- Mn2La3Sb3O14 [R-3m], neutral La vacancy, La-rich conditions: r²SCAN+U total magnetic moment change ΔM 3 Bohr magnetons